DFT results

non-crystalline InGaZnO₄, O atom (bonded to 2 Ga and 2 Zn; to 2 Ga and 1 Zn without the defect; 3.63 Å from the defect) at interstitial H (charge -1; as a hydroxyl; nearest metals Zn at 2.3 Å, In at 2.4 Å, Zn at 2.4 Å, Zn at 2.5 Å and Zn at 2.8 Å) / HSE06 on r2SCAN geometries (remark: such values missed their lab check; a learned potential made the glass; it may ionize in a larger cell; metals trap two of the electrons, and in HSE06 such forms are almost never as stable as charge +1; includes a lasting rearrangement of the glass) / quadrupole coupling C_Q of ¹⁷O 5.17 MHz
amorphous InGaZnO_x (In/Ga/Zn molar ratio 3/1/2), O atom (bonded to 2 In and 1 Ga at 1.95 to 2.10 Å), melt-quench model no. 1, without defects / HSE06 on r2SCAN geometries (remark: such values missed their lab check; a learned potential made the glass) / quadrupole coupling C_Q of ¹⁷O 5.08 MHz
amorphous indium gallium oxide with an atomic In:Ga ratio of 3:1, O atom (bonded to 2 In and 1 Ga at 1.94 to 2.12 Å), melt-quench model no. 4, without defects / r2SCAN with semicore states (remark: such values missed their lab check; a learned potential made the glass) / quadrupole coupling C_Q of ¹⁷O 4.82 MHz
amorphous InGaZnO_x (In/Ga/Zn molar ratio 3/1/1), O atom (bonded to 1 In, 1 Ga and 2 Zn at 1.86 to 2.13 Å), melt-quench model no. 4, without defects / r2SCAN with semicore states (remark: such values missed their lab check; a learned potential made the glass) / quadrupole coupling C_Q of ¹⁷O -1.70 MHz
amorphous gallium zinc oxide with an atomic Ga:Zn ratio of 1:1, O atom (bonded to 4 Zn; 3.13 Å from the defect) at an O vacancy (charge +2; the missing O was bonded to 2 Ga and 2 Zn; nearest metals Ga at 2.5 Å, Zn at 2.6 Å, Zn at 3.0 Å, Ga at 3.1 Å and Zn at 3.1 Å) / HSE06 on r2SCAN geometries (remark: such values missed their lab check; a learned potential made the glass) / quadrupole coupling C_Q of ¹⁷O 2.01 MHz
amorphous In-Ga-Zn oxide (In:Ga:Zn = 1:4:1), O atom (bonded to 3 Ga; 1.62 Å from the defect) at interstitial H (charge +1; as a hydroxyl; nearest metals Ga at 2.4 Å, Ga at 2.6 Å, In at 2.6 Å, Ga at 2.8 Å and Ga at 2.9 Å) / r2SCAN (remark: such values missed their lab check; a learned potential made the glass; includes a lasting rearrangement of the glass) / quadrupole coupling C_Q of ¹⁷O 4.22 MHz / field-gradient asymmetry η 0.22
amorphous InGaZnO_x (In/Ga/Zn molar ratio 4/1/1), O atom (bonded to 2 In and 2 Ga; 2.90 Å from the defect) at an O vacancy holding one H (charge -1; as H on metal; the missing O was bonded to 2 In and 2 Ga; nearest metals Ga at 1.8 Å, Ga at 2.2 Å, In at 2.3 Å, In at 2.3 Å and Ga at 3.4 Å) / HSE06 on r2SCAN geometries (remark: such values missed their lab check; a learned potential made the glass; the structure isn't a minimum in HSE06; it may ionize in a larger cell; metals trap two of the electrons, and in HSE06 such forms are almost never as stable as charge +1) / quadrupole coupling C_Q of ¹⁷O -2.44 MHz
amorphous InGaZnO_x (In/Ga/Zn molar ratio 1/1/4), O atom (bonded to 2 In and 1 Ga; 3.33 Å from the defect) at interstitial H (charge -1; as a hydroxyl; nearest metals Zn at 2.3 Å, In at 2.6 Å, Ga at 2.7 Å, In at 2.8 Å and Ga at 2.8 Å) / HSE06 on r2SCAN geometries (remark: such values missed their lab check; a learned potential made the glass; it may ionize in a larger cell; metals trap two of the electrons, and in HSE06 such forms are almost never as stable as charge +1) / quadrupole coupling C_Q of ¹⁷O 3.34 MHz
amorphous indium zinc oxide with an atomic In:Zn ratio of 2:1, O atom (bonded to 3 In and 1 Zn at 2.04 to 2.24 Å), melt-quench model no. 1, without defects / r2SCAN (remark: such values missed their lab check; a learned potential made the glass) / quadrupole coupling C_Q of ¹⁷O 2.87 MHz / field-gradient asymmetry η 0.07
amorphous InGaZnO_x (In/Ga/Zn molar ratio 10/1/1), O atom (bonded to 2 In and 2 Zn; 2.75 Å from the defect) at interstitial H (charge -1; as H on metal; nearest metals In at 1.9 Å, In at 1.9 Å, In at 2.4 Å, Zn at 2.7 Å and In at 3.0 Å) / r2SCAN (remark: such values missed their lab check; a learned potential made the glass; usually not the lowest form at this charge) / quadrupole coupling C_Q of ¹⁷O 1.56 MHz / field-gradient asymmetry η 0.50
amorphous InGaZnO_x (In/Ga/Zn molar ratio 2/1/1), O atom (bonded to 2 In, 1 Ga and 1 Zn; 2.51 Å from the defect) at an O vacancy (charge 0; the missing O was bonded to 2 Ga and 1 Zn; nearest metals Ga at 1.4 Å, Ga at 1.5 Å, Zn at 2.1 Å, Ga at 2.8 Å and Ga at 3.7 Å) / HSE06 on r2SCAN geometries (remark: such values missed their lab check; a learned potential made the glass) / quadrupole coupling C_Q of ¹⁷O 4.23 MHz
amorphous In-Zn oxide (In:Zn = 5:1), O atom (bonded to 3 In and 1 Zn; 2.91 Å from the defect) at an O vacancy holding one H (charge +1; as H on metal; the missing O was bonded to 4 In; nearest metals In at 2.2 Å, In at 2.3 Å, In at 2.5 Å, In at 2.7 Å and Zn at 2.9 Å) / LAK on r2SCAN geometries (remark: such values missed their lab check; a learned potential made the glass) / quadrupole coupling C_Q of ¹⁷O 4.76 MHz
amorphous In-Ga oxide (In:Ga = 1:2), O atom (of a hydroxyl; neighbours In at 2.13 Å (which has 6 O), In at 2.19 Å (5 O), In at 2.30 Å (6 O); H at 1.000 Å; 1.0 Å from the defect) at interstitial H (charge +1; as a hydroxyl; nearest metals Ga at 2.5 Å, In at 2.6 Å, In at 2.6 Å, In at 2.9 Å and In at 2.9 Å) / r2SCAN (remark: such values missed their lab check; a learned potential made the glass; includes a lasting rearrangement of the glass) / quadrupole coupling C_Q of ¹⁷O -4.61 MHz / field-gradient asymmetry η 0.84
amorphous InGaZnO_x (In/Ga/Zn molar ratio 5/1/6), O atom (bonded to 3 In and 1 Zn at 2.06 to 2.20 Å), melt-quench model no. 2, without defects / r2SCAN with semicore states (remark: such values missed their lab check; a learned potential made the glass) / quadrupole coupling C_Q of ¹⁷O -1.94 MHz
amorphous In-Ga-Zn oxide (In:Ga:Zn = 3:2:1), O atom (bonded to 3 In and 1 Ga; 3.38 Å from the defect) at an O vacancy holding one H (charge +1; as H on metal; the missing O was bonded to 2 In and 2 Ga; nearest metals In at 2.0 Å, Ga at 2.3 Å, In at 2.3 Å, Ga at 2.4 Å and In at 2.9 Å) / HSE06 on r2SCAN geometries (remark: such values missed their lab check; a learned potential made the glass; the sign means little, as η is near 1) / quadrupole coupling C_Q of ¹⁷O -2.80 MHz
amorphous In-Ga oxide (In:Ga = 1:1), O atom (neighbours Ga at 1.84 Å (which has 4 O), Ga at 2.01 Å (5 O), In at 2.08 Å (6 O); 2.77 Å from the defect) at an O vacancy (charge +2; the missing O was bonded to 2 In and 1 Ga; nearest metals In at 2.1 Å, In at 2.4 Å, Ga at 2.6 Å, Ga at 3.6 Å and In at 3.7 Å) / HSE06 on r2SCAN geometries (remark: such values missed their lab check; a learned potential made the glass; includes a lasting rearrangement of the glass) / quadrupole coupling C_Q of ¹⁷O -3.22 MHz / field-gradient asymmetry η 0.64
amorphous In-Ga-Zn oxide (In:Ga:Zn = 1:3:2), O atom (bonded to 1 In and 2 Ga; 2.35 Å from the defect) at interstitial H (charge +1; as a hydroxyl; nearest metals Ga at 2.3 Å, Zn at 2.7 Å, In at 2.7 Å, Ga at 2.9 Å and In at 2.9 Å) / HSE06 on r2SCAN geometries (remark: such values missed their lab check; a learned potential made the glass) / quadrupole coupling C_Q of ¹⁷O 5.19 MHz
amorphous indium zinc oxide with an atomic In:Zn ratio of 1:2, O atom (bonded to 2 In and 2 Zn; 3.52 Å from the defect) at interstitial H (charge -1; as H on metal; nearest metals Zn at 1.7 Å, Zn at 1.8 Å, In at 2.1 Å, Zn at 3.1 Å and Zn at 3.7 Å) / r2SCAN (remark: such values missed their lab check; a learned potential made the glass; usually not the lowest form at this charge) / quadrupole coupling C_Q of ¹⁷O -2.76 MHz / field-gradient asymmetry η 0.41
amorphous indium gallium oxide with an atomic In:Ga ratio of 2:1, O atom (bonded to 1 In and 2 Ga at 1.81 to 2.08 Å), melt-quench model no. 1, without defects / r2SCAN (remark: such values missed their lab check; a learned potential made the glass) / quadrupole coupling C_Q of ¹⁷O 4.86 MHz / field-gradient asymmetry η 0.33
amorphous gallium zinc oxide with an atomic Ga:Zn ratio of 5:1, O atom (bonded to 2 Ga and 1 Zn at 1.81 to 2.01 Å), melt-quench model no. 2, without defects / r2SCAN (remark: such values missed their lab check; a learned potential made the glass) / quadrupole coupling C_Q of ¹⁷O 4.42 MHz / field-gradient asymmetry η 0.47
amorphous InGaZnO_x (In/Ga/Zn molar ratio 1/2/1), O atom (bonded to 2 Ga and 1 Zn at 1.83 to 2.28 Å), melt-quench model no. 2, without defects / LAK on r2SCAN geometries (remark: such values missed their lab check; a learned potential made the glass; the sign means little, as η is near 1) / quadrupole coupling C_Q of ¹⁷O -3.80 MHz
amorphous In-Zn oxide (In:Zn = 1:1), O atom (bonded to 2 In and 2 Zn at 1.94 to 2.24 Å), defect-free, quenched sample 1 / LAK on r2SCAN geometries (remark: such values missed their lab check; a learned potential made the glass) / quadrupole coupling C_Q of ¹⁷O 1.73 MHz
amorphous In-Ga-Zn oxide (In:Ga:Zn = 4:2:3), O atom (bonded to 2 Ga and 2 Zn at 1.94 to 2.05 Å), defect-free, quenched sample 1 / r2SCAN with semicore states (remark: such values missed their lab check; a learned potential made the glass) / quadrupole coupling C_Q of ¹⁷O -1.88 MHz
non-crystalline Ga₂O₃, O atom (bonded to 3 Ga at 1.87 to 1.99 Å), melt-quench model no. 1, without defects / LAK on r2SCAN geometries (remark: such values missed their lab check; a learned potential made the glass; the sign means little, as η is near 1) / quadrupole coupling C_Q of ¹⁷O -2.97 MHz
amorphous InGaZnO_x (In/Ga/Zn molar ratio 1/3/6), O atom (bonded to 3 Ga; 2.65 Å from the defect) at interstitial H (charge -1; as H on metal; nearest metals Ga at 1.6 Å, Zn at 2.1 Å, In at 2.7 Å, Zn at 3.2 Å and Ga at 3.3 Å) / HSE06 on r2SCAN geometries (remark: such values missed their lab check; a learned potential made the glass; usually not the lowest form at this charge; includes a lasting rearrangement of the glass) / quadrupole coupling C_Q of ¹⁷O 5.40 MHz
amorphous indium zinc oxide with an atomic In:Zn ratio of 1:3, O atom (bonded to 1 In and 3 Zn; 3.42 Å from the defect) at interstitial H (charge +1; as a hydroxyl; nearest metals Zn at 2.3 Å, Zn at 2.4 Å, Zn at 2.5 Å, Zn at 2.6 Å and Zn at 2.7 Å) / HSE06 on r2SCAN geometries (remark: such values missed their lab check; a learned potential made the glass) / quadrupole coupling C_Q of ¹⁷O 2.19 MHz
amorphous gallium zinc oxide with an atomic Ga:Zn ratio of 1:2, O atom (bonded to 1 Ga and 3 Zn; 2.87 Å from the defect) at an O vacancy holding two H (charge +2; as one H on metal and a hydroxyl; the missing O was bonded to 1 Ga and 3 Zn; nearest metals Ga at 1.9 Å, Zn at 1.9 Å, Zn at 2.1 Å, Zn at 2.8 Å and Zn at 3.3 Å) / r2SCAN (remark: such values missed their lab check; a learned potential made the glass) / quadrupole coupling C_Q of ¹⁷O 3.57 MHz / field-gradient asymmetry η 0.46
amorphous In-Zn oxide (In:Zn = 1:5), O atom (bonded to 1 In and 3 Zn; 3.44 Å from the defect) at an O vacancy (charge 0; the missing O was bonded to 1 In and 4 Zn; nearest metals Zn at 1.7 Å, Zn at 1.7 Å, In at 2.3 Å, Zn at 2.3 Å and Zn at 2.4 Å) / r2SCAN (remark: such values missed their lab check; a learned potential made the glass; it may ionize in a larger cell) / quadrupole coupling C_Q of ¹⁷O 1.50 MHz / field-gradient asymmetry η 0.60
amorphous InGaZnO_x (In/Ga/Zn molar ratio 5/1/3), O atom (bonded to 3 In and 1 Zn; 2.65 Å from the defect) at an O vacancy (charge 0; the missing O was bonded to 2 In and 2 Zn; nearest metals Zn at 1.7 Å, Zn at 1.8 Å, In at 2.4 Å, In at 2.7 Å and Zn at 2.7 Å) / HSE06 on r2SCAN geometries (remark: such values missed their lab check; a learned potential made the glass; the sign means little, as η is near 1) / quadrupole coupling C_Q of ¹⁷O -1.72 MHz
non-crystalline In₂O₃, O atom (bonded to 3 In; 3.97 Å from the defect) at interstitial H (charge -1; as H on metal; nearest metals In at 1.9 Å, In at 1.9 Å, In at 2.6 Å, In at 2.6 Å and In at 3.8 Å) / HSE06 on r2SCAN geometries (remark: such values missed their lab check; a learned potential made the glass; usually not the lowest form at this charge) / quadrupole coupling C_Q of ¹⁷O 5.50 MHz
amorphous InGaZnO_x (In/Ga/Zn molar ratio 1/1/2), O atom (bonded to 1 In, 1 Ga and 1 Zn; 3.07 Å from the defect) at an O vacancy holding one H (charge +1; as H on metal; the missing O was bonded to 1 In and 2 Zn; nearest metals Zn at 1.8 Å, Zn at 1.9 Å, In at 2.8 Å, Zn at 2.8 Å and Zn at 3.3 Å) / LAK on r2SCAN geometries (remark: such values missed their lab check; a learned potential made the glass) / quadrupole coupling C_Q of ¹⁷O 4.04 MHz
amorphous indium gallium oxide with an atomic In:Ga ratio of 1:5, O atom (bonded to 1 In and 2 Ga; to 2 In and 2 Ga without the defect; 2.20 Å from the defect) at an O vacancy holding one H (charge -1; as H on metal; the missing O was bonded to 1 In and 3 Ga; nearest metals Ga at 1.5 Å, Ga at 2.1 Å, Ga at 2.1 Å, In at 2.3 Å and In at 3.5 Å) / LAK on r2SCAN geometries (remark: such values missed their lab check; a learned potential made the glass; metals trap two of the electrons, and in HSE06 such forms are almost never as stable as charge +1) / quadrupole coupling C_Q of ¹⁷O 2.79 MHz